DFT results

Crystal; Symmetry; Functional; Result
Hf2MnCo3; R-3m, No. 166; r²SCAN; V/N 14.1 Å³/atom
Cu2Ga2Al; Pmmn, No. 59; r²SCAN; "Al 3p orbital occupancy per atom 2.3; centroid of the occupied Al 3p PDOS (EF = 0) -4.66 eV"